Relaxed structures from a DFT study of the Se vacancy at the perfect screw dislocation in ZnSe (F-43m)

They can include metastable forms and reference structures, such as a clean host or a free molecule. Learned potentials proposed many of the starting structures, and made any amorphous part.

The defect in the dipole's cell (Se287Zn288, charge +2), relaxed in r2SCAN:
575
Lattice="21.2817 -19.6264 2.0022 20.5827 19.6264 -2.0039 0 0 16.0278" pbc="T T T"
Se 13.778 9.354 -0.863
Zn 30.027 10.279 -0.885
Se 27.709 9.477 -0.674
Zn 16.097 10.152 -0.698
Se 16.095 12.618 -0.744
Zn 27.684 7.042 -0.596
Se 20.756 9.382 -0.568
Zn 23.062 10.226 -0.567
Zn 18.413 13.428 -0.582
Zn 25.375 13.52 -0.603
Se 18.456 6.085 -0.53
Se 25.399 6.178 -0.479
Zn 20.758 6.927 -0.473
Se 23.063 12.681 -0.543
Se 18.392 15.887 -0.472
Zn 20.702 16.728 -0.391
Zn 18.482 3.631 -0.331
Zn 25.389 3.739 -0.27
Se 23.124 2.86 -0.232
Se 20.642 19.177 -0.109
Se 20.973 -0.44 0.08
Zn 16.351 0.343 0.064
Zn 23.252 0.42 0.104
Se 14.088 -0.513 0.168
Se 27.87 -0.392 0.157
Zn 21.036 -2.887 0.329
Se 5.666 2.916 0.299
Se 25.71 -3.654 0.417
Zn 14.111 -2.931 0.546
Zn 28.03 -2.871 0.517
Zn 35.895 3.599 0.479
Zn 33.036 0.423 0.598
Zn 7.938 3.793 0.575
Se 7.961 6.221 0.705
Se 30.394 -6.937 0.777
Zn 11.804 -6.161 0.927
Se 11.802 -3.728 0.948
Se 32.739 -3.725 0.887
Se 33.527 2.834 0.872
Se 10.288 9.39 0.933
Zn 32.723 -6.186 0.984
Zn 10.308 6.93 1.047
Zn 31.18 7.029 1.068
Se 31.208 9.451 1.084
Zn 12.616 10.163 1.12
Se 9.459 -6.907 1.196
Zn 35.007 -2.895 1.334
Se 12.678 2.723 1.311
Se 14.961 6.053 1.322
Se 17.266 9.346 1.324
Zn 26.538 10.282 1.347
Zn 14.929 13.401 1.253
Zn 7.107 -2.852 1.439
Se 28.885 6.186 1.368
Zn 17.271 6.884 1.446
Se 24.233 9.434 1.437
Zn 19.576 10.176 1.424
Se 19.576 12.635 1.425
Se 26.55 12.731 1.385
Se 4.776 -3.648 1.545
Zn 14.979 3.581 1.52
Se 21.932 6.13 1.548
Zn 24.225 6.984 1.524
Zn 21.886 13.473 1.468
Se 35.071 -0.468 1.626
Zn 28.819 3.749 1.635
Se 21.864 15.929 1.601
Se 19.669 2.821 1.708
Zn 21.952 3.681 1.747
Se 6.894 -0.377 1.813
Se 26.566 2.891 1.75
Zn 2.336 0.433 1.9
Zn 37.32 0.409 1.894
Se 17.523 -0.477 2.091
Se 24.474 -0.397 2.122
Zn 12.793 0.285 2.076
Zn 19.798 0.381 2.052
Zn 26.762 0.475 2.182
Zn 9.004 0.629 2.236
Se 20.018 -16.805 2.252
Zn 22.32 -15.935 2.25
Se 22.221 -3.69 2.349
Zn 4.5 3.742 2.315
Se 22.285 -13.492 2.441
Zn 17.57 -2.921 2.367
Zn 24.519 -2.849 2.392
Se 37.133 2.802 2.387
Zn 17.627 -12.732 2.525
Zn 24.59 -12.639 2.5
Zn 19.932 -9.438 2.534
Se 19.93 -6.988 2.51
Zn 22.235 -6.143 2.493
Se 15.278 -3.765 2.541
Se 17.619 -10.285 2.611
Se 24.587 -10.19 2.556
Se 26.905 -6.901 2.6
Zn 15.287 -6.204 2.643
Se 29.246 -3.624 2.573
Se 9.144 3.004 2.602
Se 15.302 -13.581 2.66
Zn 26.898 -9.356 2.677
Zn 29.226 -6.095 2.745
Se 31.751 -0.423 2.682
Zn 12.975 -9.444 2.837
Se 12.969 -7.004 2.898
Zn 31.596 -2.874 2.851
Se 33.89 -7.005 3.015
Zn 10.654 -2.849 2.981
Zn 32.382 3.726 2.995
Se 32.39 6.155 2.988
Se 11.473 6.085 3.097
Zn 30.034 10.261 3.133
Zn 8.293 -6.078 3.24
Se 10.781 -0.45 3.235
Zn 11.526 3.623 3.219
Se 13.78 9.34 3.154
Se 36.222 -3.773 3.294
Zn 13.8 6.879 3.295
Se 27.715 9.455 3.325
Zn 16.099 10.14 3.314
Se 16.098 12.598 3.27
Se 8.304 -3.62 3.391
Zn 27.706 7.012 3.384
Se 20.749 9.386 3.436
Zn 23.055 10.229 3.441
Zn 18.407 13.429 3.427
Zn 25.369 13.525 3.406
Zn 38.516 -2.931 3.547
Se 18.451 6.084 3.473
Se 25.408 6.169 3.523
Zn 20.751 6.931 3.534
Se 23.058 12.684 3.464
Se 18.391 15.886 3.544
Zn 3.59 -2.853 3.577
Se 16.185 2.776 3.581
Se 30.099 2.91 3.564
Zn 20.694 16.735 3.62
Zn 33.856 0.303 3.741
Zn 18.477 3.63 3.675
Zn 25.409 3.727 3.743
Se 38.486 -0.484 3.83
Se 23.135 2.86 3.77
Se 3.474 -0.402 3.878
Zn 40.764 0.389 3.91
Zn 5.732 0.496 3.868
Se 20.614 19.184 3.893
Se 20.981 -0.437 4.076
Zn 16.349 0.341 4.07
Zn 23.264 0.418 4.082
Se 23.498 -16.757 4.225
Se 14.086 -0.515 4.175
Se 27.976 -0.367 4.213
Zn 18.862 -15.972 4.296
Zn 21.038 -2.884 4.332
Zn 30.245 0.523 4.293
Se 5.667 2.917 4.307
Se 18.744 -3.733 4.379
Se 25.711 -3.647 4.419
Se 18.81 -13.533 4.498
Se 25.761 -13.445 4.503
Zn 21.12 -12.681 4.457
Se 21.106 -10.235 4.533
Se 23.412 -6.939 4.507
Zn 18.76 -6.18 4.513
Zn 28.022 -2.835 4.521
Zn 35.905 3.599 4.46
Zn 16.461 -9.462 4.634
Zn 23.414 -9.391 4.552
Se 16.455 -7.019 4.636
Zn 25.72 -6.105 4.578
Zn 14.11 -2.934 4.554
Zn 7.938 3.792 4.583
Zn 14.147 -12.719 4.717
Zn 28.066 -12.611 4.692
Se 28.066 -10.166 4.699
Se 33.642 2.685 4.732
Se 7.961 6.221 4.714
Se 14.14 -10.278 4.81
Se 30.386 -6.947 4.781
Zn 30.398 -9.408 4.904
Zn 11.803 -6.167 4.937
Se 32.733 -3.741 4.888
Se 10.286 9.388 4.942
Zn 32.713 -6.194 4.989
Se 11.802 -3.733 4.955
Zn 31.209 6.965 5.046
Zn 10.307 6.928 5.054
Se 31.218 9.407 5.09
Zn 12.613 10.162 5.129
Se 9.461 -6.921 5.207
Zn 35.053 -3.024 5.299
Se 12.674 2.721 5.319
Se 14.96 6.048 5.335
Se 17.27 9.332 5.333
Zn 26.54 10.276 5.337
Zn 14.93 13.377 5.263
Se 28.892 6.188 5.365
Se 24.233 9.431 5.438
Zn 19.576 10.176 5.432
Se 19.577 12.635 5.433
Se 26.55 12.726 5.385
Zn 7.101 -2.851 5.45
Zn 14.975 3.577 5.529
Se 21.931 6.128 5.548
Zn 17.272 6.873 5.454
Zn 24.227 6.981 5.516
Zn 21.885 13.476 5.474
Se 4.77 -3.645 5.553
Se 35.121 -0.592 5.591
Zn 28.89 3.751 5.555
Se 21.861 15.932 5.609
Se 19.669 2.822 5.712
Se 26.612 2.893 5.739
Zn 21.955 3.678 5.744
Se 6.889 -0.377 5.83
Zn 37.36 0.343 5.868
Zn 2.312 0.431 5.91
Zn 19.799 0.38 6.048
Se 17.523 -0.478 6.094
Se 24.441 -0.4 6.117
Zn 12.791 0.283 6.082
Zn 26.721 0.458 6.136
Se 20.054 -16.802 6.247
Zn 22.344 -15.932 6.251
Zn 8.999 0.629 6.254
Se 37.2 2.762 6.332
Zn 4.502 3.741 6.324
Se 22.291 -13.489 6.447
Se 22.215 -3.692 6.354
Zn 17.57 -2.922 6.373
Zn 24.512 -2.85 6.389
Zn 17.635 -12.732 6.53
Zn 24.593 -12.639 6.506
Zn 19.934 -9.437 6.542
Se 19.929 -6.987 6.517
Zn 22.233 -6.144 6.498
Se 15.278 -3.767 6.549
Se 31.557 -0.364 6.455
Se 17.624 -10.284 6.62
Se 24.585 -10.191 6.563
Se 26.894 -6.908 6.606
Se 29.2 -3.647 6.572
Se 9.141 3.004 6.614
Se 15.32 -13.577 6.666
Zn 26.895 -9.361 6.682
Zn 15.285 -6.207 6.652
Zn 29.214 -6.112 6.744
Zn 12.969 -9.45 6.849
Zn 31.504 -2.804 6.759
Se 12.967 -7.009 6.909
Zn 32.373 3.614 6.878
Se 33.884 -7.005 7.027
Zn 10.652 -2.852 6.987
Se 32.409 6.06 6.974
Se 11.472 6.084 7.106
Zn 30.045 10.244 7.124
Zn 8.294 -6.086 7.246
Se 10.779 -0.453 7.243
Zn 11.524 3.622 7.228
Se 13.778 9.342 7.166
Se 36.214 -3.8 7.33
Zn 13.798 6.879 7.305
Se 27.714 9.467 7.322
Zn 16.106 10.116 7.323
Se 16.114 12.571 7.27
Se 8.304 -3.627 7.396
Zn 33.839 0.287 7.447
Zn 27.693 7.029 7.351
Se 20.752 9.382 7.442
Zn 23.057 10.228 7.442
Zn 18.415 13.423 7.438
Zn 25.372 13.522 7.407
Se 18.451 6.083 7.484
Se 25.405 6.169 7.519
Zn 20.752 6.927 7.536
Se 23.06 12.683 7.468
Zn 38.507 -2.944 7.556
Zn 3.586 -2.85 7.586
Se 16.184 2.774 7.588
Se 30.088 2.894 7.554
Se 18.39 15.884 7.56
Zn 20.695 16.729 7.63
Zn 18.476 3.629 7.679
Zn 25.423 3.723 7.712
Se 23.142 2.864 7.768
Se 38.461 -0.501 7.867
Se 3.456 -0.399 7.891
Zn 40.739 0.381 7.92
Zn 5.718 0.497 7.88
Se 20.59 19.179 7.91
Se 20.966 -0.441 8.079
Zn 16.349 0.339 8.074
Zn 23.241 0.422 8.074
Se 23.501 -16.756 8.236
Se 14.085 -0.516 8.181
Se 27.882 -0.381 8.199
Zn 30.149 0.474 8.182
Zn 18.897 -15.978 8.281
Zn 21.035 -2.888 8.339
Se 5.66 2.919 8.321
Se 18.741 -3.737 8.387
Se 25.689 -3.658 8.427
Zn 35.997 3.534 8.37
Se 18.816 -13.539 8.504
Se 25.762 -13.444 8.51
Zn 21.122 -12.684 8.464
Se 21.106 -10.238 8.54
Se 23.405 -6.944 8.515
Zn 18.756 -6.185 8.52
Zn 27.99 -2.835 8.515
Se 33.763 2.52 8.51
Zn 16.455 -9.474 8.64
Zn 23.412 -9.395 8.56
Se 16.451 -7.029 8.644
Zn 25.711 -6.113 8.585
Zn 14.108 -2.935 8.56
Zn 7.933 3.795 8.593
Zn 14.155 -12.748 8.712
Zn 28.066 -12.609 8.699
Se 28.065 -10.164 8.706
Se 7.96 6.224 8.722
Se 14.136 -10.302 8.818
Se 30.379 -6.943 8.786
Se 32.671 -3.693 8.833
Zn 30.396 -9.406 8.911
Zn 11.801 -6.169 8.943
Se 10.286 9.395 8.948
Zn 32.696 -6.163 8.975
Se 11.8 -3.734 8.962
Zn 31.205 6.927 8.995
Zn 10.307 6.932 9.062
Se 31.225 9.38 9.084
Zn 12.608 10.18 9.131
Se 9.463 -6.933 9.21
Zn 14.943 13.343 9.244
Zn 34.977 -3.007 9.274
Se 12.677 2.722 9.328
Se 14.963 6.049 9.342
Zn 26.538 10.279 9.336
Se 28.874 6.237 9.351
Se 17.27 9.338 9.354
Se 24.233 9.432 9.441
Zn 19.582 10.167 9.44
Se 19.583 12.626 9.441
Se 26.55 12.729 9.389
Zn 7.104 -2.85 9.452
Zn 14.979 3.577 9.538
Zn 28.86 3.825 9.468
Zn 17.274 6.876 9.468
Zn 24.224 6.982 9.511
Zn 21.893 13.469 9.482
Se 4.774 -3.647 9.555
Se 34.979 -0.586 9.555
Se 21.931 6.128 9.553
Se 21.871 15.927 9.612
Se 19.666 2.82 9.716
Se 26.609 2.901 9.735
Zn 21.95 3.678 9.738
Se 6.892 -0.376 9.831
Zn 37.219 0.339 9.834
Zn 2.295 0.43 9.925
Se 17.518 -0.481 10.102
Se 24.395 -0.407 10.123
Zn 12.793 0.284 10.091
Zn 19.792 0.378 10.056
Zn 26.649 0.463 10.114
Se 20.055 -16.808 10.259
Zn 22.342 -15.936 10.261
Se 31.377 -0.306 10.314
Zn 9.002 0.631 10.255
Se 37.185 2.749 10.334
Zn 4.49 3.74 10.337
Se 22.21 -3.698 10.365
Zn 17.567 -2.925 10.38
Zn 24.507 -2.858 10.402
Se 22.291 -13.492 10.455
Zn 17.622 -12.752 10.529
Zn 24.593 -12.639 10.514
Zn 19.928 -9.446 10.548
Se 19.925 -6.995 10.525
Zn 22.228 -6.149 10.507
Se 17.619 -10.3 10.625
Se 24.586 -10.19 10.571
Se 26.893 -6.902 10.614
Se 15.275 -3.77 10.555
Se 29.197 -3.628 10.577
Zn 33.442 1.022 10.596
Se 9.143 3.007 10.619
Se 15.313 -13.629 10.665
Zn 26.896 -9.358 10.689
Zn 15.283 -6.21 10.657
Zn 29.211 -6.105 10.749
Zn 31.499 -2.797 10.74
Zn 12.97 -9.457 10.846
Se 12.966 -7.015 10.914
Se 33.875 -6.975 11.022
Zn 10.653 -2.85 10.993
Se 32.394 6.183 11.027
Se 11.474 6.09 11.112
Zn 30.039 10.255 11.104
Zn 8.294 -6.082 11.242
Se 10.78 -0.451 11.249
Zn 11.526 3.626 11.234
Se 13.78 9.353 11.162
Se 36.235 -3.813 11.261
Zn 13.8 6.886 11.308
Se 27.711 9.478 11.326
Zn 16.1 10.145 11.337
Se 16.094 12.611 11.297
Se 8.305 -3.624 11.399
Zn 27.677 7.044 11.365
Zn 18.417 13.404 11.441
Zn 25.377 13.519 11.415
Zn 32.251 3.88 11.548
Se 18.457 6.082 11.493
Se 25.396 6.176 11.523
Zn 20.759 6.925 11.546
Se 20.757 9.38 11.452
Zn 23.063 10.223 11.451
Se 23.065 12.679 11.476
Zn 38.53 -2.964 11.586
Zn 3.596 -2.855 11.589
Se 16.19 2.775 11.596
Se 29.96 3.092 11.589
Se 18.415 15.869 11.557
Zn 20.721 16.734 11.634
Zn 29.83 0.721 11.734
Zn 18.482 3.627 11.689
Zn 25.392 3.734 11.693
Se 23.123 2.862 11.768
Se 38.359 -0.495 11.869
Se 3.465 -0.403 11.888
Zn 40.702 0.371 11.921
Zn 5.725 0.498 11.88
Se 20.598 19.182 11.894
Se 20.955 -0.444 12.091
Zn 16.352 0.34 12.085
Zn 23.225 0.423 12.094
Se 14.088 -0.515 12.189
Se 27.81 -0.384 12.215
Se 23.485 -16.758 12.255
Zn 18.891 -15.991 12.287
Zn 21.031 -2.891 12.349
Se 5.663 2.918 12.326
Zn 35.898 3.523 12.313
Se 18.738 -3.739 12.394
Se 25.705 -3.65 12.441
Se 18.809 -13.551 12.508
Se 25.759 -13.444 12.519
Zn 21.116 -12.689 12.468
Se 21.104 -10.243 12.547
Se 23.409 -6.943 12.523
Zn 18.756 -6.186 12.527
Zn 16.46 -9.471 12.642
Zn 23.412 -9.396 12.568
Se 16.451 -7.028 12.65
Zn 25.715 -6.109 12.599
Zn 14.109 -2.933 12.567
Zn 28.023 -2.862 12.554
Se 33.747 2.392 12.568
Zn 7.936 3.797 12.598
Zn 14.193 -12.74 12.714
Zn 28.064 -12.607 12.708
Se 28.067 -10.16 12.714
Se 7.962 6.226 12.728
Se 14.141 -10.297 12.82
Se 30.375 -6.934 12.792
Zn 30.399 -9.403 12.919
Zn 11.802 -6.166 12.946
Se 32.643 -3.638 12.87
Zn 32.678 -6.145 12.976
Se 11.801 -3.732 12.968
Zn 31.154 7.047 13.038
Se 10.291 9.401 12.954
Zn 10.31 6.937 13.068
Se 31.208 9.464 13.098
Zn 12.616 10.188 13.13
Se 9.461 -6.924 13.207
Zn 34.992 -3.492 13.25
Se 12.679 2.723 13.333
Se 14.964 6.052 13.345
Zn 14.925 13.431 13.282
Se 28.846 6.277 13.383
Se 17.272 9.341 13.353
Zn 19.583 10.169 13.448
Zn 26.543 10.276 13.355
Se 19.584 12.629 13.449
Se 26.553 12.726 13.401
Zn 7.107 -2.851 13.457
Zn 14.981 3.58 13.543
Zn 17.275 6.88 13.471
Zn 24.23 6.981 13.532
Se 24.237 9.43 13.454
Zn 21.894 13.469 13.487
Se 4.778 -3.649 13.563
Zn 28.714 3.877 13.568
Se 21.936 6.127 13.566
Se 21.874 15.927 13.621
Se 19.672 2.821 13.728
Se 26.518 2.906 13.749
Se 6.897 -0.377 13.832
Zn 21.958 3.678 13.758
Zn 2.306 0.429 13.916
Zn 37.759 0.565 13.941
Se 17.524 -0.478 14.113
Se 24.387 -0.41 14.138
Zn 12.795 0.285 14.098
Zn 19.8 0.38 14.075
Zn 26.629 0.482 14.173
Se 20.009 -16.816 14.291
Zn 22.315 -15.946 14.28
Zn 9.007 0.632 14.256
Zn 4.492 3.74 14.34
Se 22.21 -3.699 14.372
Zn 17.57 -2.922 14.389
Zn 24.508 -2.862 14.415
Se 37.066 2.809 14.375
Se 22.281 -13.499 14.462
Zn 17.621 -12.755 14.529
Zn 24.586 -12.642 14.521
Se 19.924 -6.997 14.531
Zn 22.228 -6.151 14.515
Se 17.616 -10.303 14.63
Se 24.587 -10.191 14.578
Zn 19.926 -9.448 14.554
Se 26.907 -6.897 14.623
Se 15.277 -3.765 14.562
Se 29.261 -3.616 14.594
Se 9.146 3.007 14.623
Se 15.309 -13.643 14.671
Zn 26.898 -9.354 14.698
Zn 15.287 -6.204 14.663
Se 31.892 -0.368 14.651
Zn 29.229 -6.093 14.772
Zn 12.979 -9.443 14.851
Se 12.969 -7.003 14.919
Zn 31.577 -2.776 14.935
Se 33.882 -6.964 15.012
Zn 10.654 -2.849 15
Se 32.368 6.225 15
Se 11.475 6.09 15.117
Zn 8.295 -6.083 15.249
Zn 11.528 3.627 15.239
Se 36.182 -3.689 15.323
Se 10.781 -0.45 15.256
Zn 13.801 6.888 15.311
Se 8.306 -3.624 15.406
Zn 32.061 3.932 15.441
Zn 38.541 -2.948 15.542
Se 29.887 2.969 15.542
Zn 3.599 -2.854 15.597
Zn 29.968 0.546 15.626
Se 16.189 2.777 15.602
Se 38.495 -0.501 15.92
Se 3.469 -0.402 15.886
Zn 5.73 0.496 15.882
Zn 40.792 0.386 15.955
Se 23.487 -16.761 16.257
Zn 18.834 -15.965 16.323
Se 18.742 -3.736 16.401
Se 18.799 -13.535 16.52
Se 25.759 -13.445 16.524
Zn 21.116 -12.688 16.477
Se 23.41 -6.943 16.529
Zn 18.758 -6.184 16.534
Se 21.102 -10.241 16.553
Zn 16.458 -9.469 16.648
Zn 23.412 -9.395 16.574
Zn 25.718 -6.111 16.604
Zn 14.182 -12.738 16.708
Zn 28.064 -12.608 16.713
Se 28.068 -10.162 16.72
Se 16.453 -7.026 16.655
Se 14.137 -10.294 16.824
Zn 30.399 -9.402 16.928
